Simulation summary

H2TeO4 (space group P212121) / LDA / hole effective mass (harmonic mean over directions): 4.487 m_e